Calculated properties

| compound | case | theory | remark | result |
|---|---|---|---|---|
| Mg<sub>2</sub>PN<sub>3</sub>(100)/NdRhO<sub>3</sub>(011) junction | - | r²SCAN+rVV10 with HSE06 band edges | 4f levels left out | valence offset (film less substrate) -0.30 eV; conduction offset (film less substrate) 2.58 eV |
| CdZnTe<sub>2</sub>(110)–Cr<sub>3</sub>Si interface | - | r²SCAN with HSE06 band edges | this method failed a lab check: a barrier's change between two contacts on one III–V crystal; this method failed a lab check: a barrier's change between two nitrides or other such compounds on Si or Ge | electron barrier 0.56 eV; hole barrier 0.92 eV |
| 1L GaTe/Ag(111) | - | r²SCAN+rVV10 with HSE06 band edges | this method failed a lab check: a barrier's change between two contacts, against spectra | electron barrier 0.449 eV; hole barrier 1.673 eV |
| AlN(10-10)–Cd interface | - | r2SCAN meta-GGA | - | interface energy 1.83 J/m² |
| TiAl<sub>3</sub>(112)/SiC(110) (F-43m) | - | r²SCAN+rVV10 with HSE06 band edges | this method failed a lab check: a barrier's change between two metals on one substrate | electron barrier 0.57 eV; hole barrier 1.65 eV |
| VH<sub>2</sub>(110)/Ag<sub>2</sub>F(01-11) interface | - | r²SCAN+rVV10 | - | work of separation 1.89 J/m²; shortest distance across 1.98 Å; contact potential -0.80 eV |
| Ru<sub>2</sub>Si(010)/GeS(001) interface | - | r²SCAN+rVV10 | this method failed a lab check: work of separation | work of separation 1.81 J/m² |
| Te impurity at the P site of the TiN(001)/InP(001) heterointerface | 1.43 × 10¹⁴ atoms per square centimeter | r2SCAN meta-GGA | a lone dopant may differ; an idealized interface; this method failed its lab check on Si and Ge | energy relative to the main interface site (in place of P, in the interior of InP) 1.33 eV; energy relative to the main interface site (in place of P, in the seventh atomic layer of InP) 1.14 eV; energy relative to the main interface site (in place of P, in the third atomic layer of InP) 0.79 eV; energy relative to the main interface site (in place of P, in the first atomic layer of InP) 0.00 eV |